Simulation summary

The reaction SiF4(g) → SiF3* + F* (dissociative adsorption) at the two atoms of one dimer (bare Si and bare Si) on otherwise saturated Cl/Si(001)-(2×1) surface (2.36 nm² cell) was studied in rev-vdW-DF2//r2SCAN+rVV10 (remark: not checked against measurements), where its adsorption energy prior to reaction (negative values indicate binding) equals -0.30 eV and its ΔE_rxn (separated reactants → product) equals -1.64 eV.
Within HSE06-D3(BJ)//r2SCAN+rVV10, the etch step (*O)3SiF + CF4(g) → (*O)2SiF2 + *OCF3 (CF4 breaking the Si-O back bond) on OH-terminated amorphous SiO2 (4.1 OH nm⁻²) (at the Si that starts bonded to F at 1.56, O at 1.61, O at 1.62 and O at 1.63 Å, whose 1.63 Å bond breaks, 1.45 nm² cell) (remark: not checked against measurements; one patch of a glass that a learned potential made; one site of one small amorphous model; the surface is metastable, as it has a lower form) is found to have a pre-reaction adsorption energy (negative = favorable) of -0.50 eV and a reaction energy ΔEr (product relative to isolated reactants) of -1.60 eV.